Formula	System	Method	d(Au–O) for the 3 closest O atoms [Å]	Au–O bond-stretching force constant (3 nearest O neighbours) [eV/Å²]	d(Au–O) for the 4th–6th nearest O atoms [Å]	Bond-stretching force constant k between Au and its 4th through 6th closest O atoms [eV/Å²]
corundum (Al2O3)	substitutional Au on the Al site (AuAl), net charge +2 e	PBEsol	1.98	17.0	2.00	14.8